[Stillinger-Weber (force field)] ordered Cd₀.₈Hg₀.₂Se in #119: lowest optical phonon at the zone centre (negative if imaginary) = 46.71 cm⁻¹